Calculated properties

Cu substituting for Zn in UNi4Zn in F-43m (1 in 4) was studied in r2SCAN+SOC, where its electronic density of states near the Fermi level (within about 0.4 eV) equals 1.173 states/eV per atom.

Pt substituting for Rh (8-fold site) in Sc3Rh4Ga in R-3m (1 in 16) was studied in HSE06, where its electronic density of states near the Fermi level (within about 0.4 eV) equals 0.271 states/eV per atom.

A substitutional zinc impurity at the aluminum site (12-fold site) in Pd₅Al₆ in C2/m (1 out of 30) was studied in GAM, where its electronic density of states near the Fermi level (within about 0.4 eV) equals 0.337 states/eV per atom.

Within PBEsol, In4Al2N3AsP2 in R3 is found to have an electronic density of states near the Fermi level (within about 0.4 eV) of 0.303 states/eV per atom.

Te substituting for Se (6-fold site) in Nb3Se4 in P63/m (1 in 24) was studied in PBEsol, where its electronic density of states near the Fermi level (within about 0.4 eV) equals 0.423 states/eV per atom.

Within r2SCAN, a neutral vacant tin site in Hf₆MnSn₂ in P6̄2m (supercell size: 27 atoms) is found to have an electronic density of states near the Fermi level (within about 0.4 eV) of 0.900 states/eV per atom.

A substitutional titanium impurity at the niobium site (next to 9 Nb and 5 Ta) in Ta₂Nb₅ in C2/m (1 out of 20) was studied in HSE06, where its electronic density of states near the Fermi level (within about 0.4 eV) equals 1.079 states/eV per atom.

Within PBEsol, a substitutional aluminum impurity at the gallium site (site 3 of 3) in Ca₂Zn₃Ga₄Si in C222 (1 out of 12) is found to have an electronic density of states near the Fermi level (within about 0.4 eV) of 0.254 states/eV per atom.

A substitutional ruthenium impurity at the titanium site in gamma-TiAl (25% Ru doping) was studied in HSE06, where its electronic density of states near the Fermi level (within about 0.4 eV) equals 0.566 states/eV per atom.

A substitutional tin impurity at the aluminum site in ZrAl₂Si in I4/mmm (1 out of 18) was studied in HSE06, where its electronic density of states near the Fermi level (within about 0.4 eV) equals 0.299 states/eV per atom.

Within PBEsol, neutral nickel on the aluminum site in RuNiGaAl in Pmmm (supercell size: 32 atoms) is found to have an electronic density of states near the Fermi level (within about 0.4 eV) of 0.372 states/eV per atom.

Ti₃Ni₂AgAl₁₅ in Cm was studied in v2-sregTM, where its electronic density of states near the Fermi level (within about 0.4 eV) equals 0.503 states/eV per atom.

Cu₃Sn in P6₃/mmc was studied in optB88-vdW, where its electronic density of states near the Fermi level (within about 0.4 eV) equals 0.253 states/eV per atom.

Within optB86b-vdW, a substitutional tungsten impurity at the calcium site in CaMgY₂ in P4mm (1 out of 8) is found to have an electronic density of states near the Fermi level (within about 0.4 eV) of 1.249 states/eV per atom.

Within PBEsol, Hf4PtAu7Al4 in F-43m (far pair) is found to have an electronic density of states near the Fermi level (within about 0.4 eV) of 0.309 states/eV per atom.

Within HSE06, Pt3Ag2 in P1 is found to have an electronic density of states near the Fermi level (within about 0.4 eV) of 0.572 states/eV per atom.

Neutral platinum on the hafnium site in Hf₂Pt₉Bi in P4/mmm (supercell size: 24 atoms) was studied in optPBE-vdW, where its electronic density of states near the Fermi level (within about 0.4 eV) equals 0.613 states/eV per atom.

Within LDA, Al3BNAs3 in P1 is found to have an electronic density of states near the Fermi level (within about 0.4 eV) of 0.079 states/eV per atom.

Within optPBE-vdW, Al substituting for Ni (13-fold site) in Fe3Co4Pt3Ni2 in Pm (1 in 6) is found to have an electronic density of states near the Fermi level (within about 0.4 eV) of 1.009 states/eV per atom, a DOS spin polarization near E_F of -54.37 %, a total magnetic moment per cell of 51.12 μB and a maximum atom-resolved spin moment of 2.781 μB.

A substitutional iron impurity at the ruthenium site in Ti₃MoRu₂ in P4/mmm (1 out of 8) was studied in MS0, where its electronic density of states near the Fermi level (within about 0.4 eV) equals 0.649 states/eV per atom.

Within PBEsol, a neutral vacant nickel site (site 4 of 4) in TiNi₉Sb₂ in P4/mmm (supercell size: 48 atoms) is found to have an electronic density of states near the Fermi level (within about 0.4 eV) of 0.649 states/eV per atom.

Within PBEsol, neutral antimony on the niobium site in Cr3Si-type Nb₃Sb (supercell size: 32 atoms) (remark: doubtful: the average over energy may be far from the value at the Fermi level itself, and can even change the other way) is found to have an electronic density of states near the Fermi level (within about 0.4 eV) of 0.623 states/eV per atom.

A substitutional arsenic impurity at the germanium site (site 1 of 4) in Ge₂Si₃C₂ in R3m (1 out of 12) was studied in HSE06, where its electronic density of states near the Fermi level (within about 0.4 eV) equals 0.107 states/eV per atom.

A substitutional gallium impurity at the tin site in La₉ScSn₂ in P4/mmm (1 out of 4) was studied in r2SCAN+SOC, where its electronic density of states near the Fermi level (within about 0.4 eV) equals 1.264 states/eV per atom.

Within HISS, BaSrHfNbO6 in F-43m (remark: doubtful) is found to have an electronic density of states near the Fermi level (within about 0.4 eV) of 0.201 states/eV per atom.

KReF₆ in R3̄m was studied in r2SCAN, where its electronic density of states near the Fermi level (within about 0.4 eV) equals 0.469 states/eV per atom, its DOS spin polarization near E_F equals 100 % and its maximum atom-resolved spin moment equals 1.689 μB.

Within r2SCAN, Hg substituting for Ga (next to 4 Co and 4 Fe) in FeCo3Ga4 in P4/mmm (1 in 16) is found to have an electronic density of states near the Fermi level (within about 0.4 eV) of 0.526 states/eV per atom, a DOS spin polarization near E_F of -12.17 %, a total magnetic moment per cell of 17.24 μB and a maximum atom-resolved spin moment of 2.774 μB.

Neutral ruthenium on the lanthanum site in La₂Ru₃Ni in R3̄m (supercell size: 24 atoms) was studied in HSE06, where its electronic density of states near the Fermi level (within about 0.4 eV) equals 0.622 states/eV per atom.

Within MS-PBEl, a neutral Ba interstitial in Ba2Al in I4/mmm (27-atom cell) is found to have an electronic density of states near the Fermi level (within about 0.4 eV) of 0.867 states/eV per atom.

Within PBEsol, a neutral N vacancy (site 2 of 3) in Hf4Zr2C3N3 in Pmm2 (24-atom cell) is found to have an electronic density of states near the Fermi level (within about 0.4 eV) of 0.260 states/eV per atom.

Within r2SCAN, neutral magnesium on the strontium site (next to 12 Ag, 3 Mg and 1 Sr) in Sr₃MgAg₈ in Cm (supercell size: 36 atoms) is found to have an electronic density of states near the Fermi level (within about 0.4 eV) of 0.449 states/eV per atom.

Within r2SCAN+SOC, Pb₂TiNbO₆ in Fm3̄m is found to have an electronic density of states near the Fermi level (within about 0.4 eV) of 0.330 states/eV per atom.